DFT results

compound, space group, system, theory, remark, result
HfO2, Pca21, "Sr on Hf's site next to Sr on Hf's site, charge 0, spin 1, about C1 symmetry, nucleus: O with 1 O at 1.46 Å, 2 Hf at 2.09 to 2.56 Å and 2 Sr at 2.39 to 2.48 Å, part of the defect, 3.35 Å from the atom with the most spin", HSE, the electron may be partly the host's own, isotropic part of the ¹⁷O hyperfine tensor 0.27 MHz; ¹⁷O dipolar hyperfine coupling T (A∥ = a_iso + 2T) -0.33 MHz; CQ(¹⁷O) -19.1 MHz; asymmetry parameter of the electric-field-gradient (EFG) tensor 0.27; spin density integrated over the atom's Voronoi cell 0.001 electrons; PAW-sphere p spin population of the atom 0.002 electrons
α-Al2O3, R-3c, "C on Al's site next to Zn on Al's site, charge +3, spin 3/2, about C3 symmetry, nucleus: O with 3 Al at 1.86 to 1.94 Å, with the most spin, mean of 3 alike", PBEsol on HSE06 geometries, a state with opposed spins is lower; the ground state is unsure, isotropic part of the ¹⁷O hyperfine tensor -8.16 MHz; ¹⁷O dipolar hyperfine coupling T (A∥ = a_iso + 2T) -31.1 MHz; CQ(¹⁷O) -9.31 MHz; spin density integrated over the atom's Voronoi cell 0.608 electrons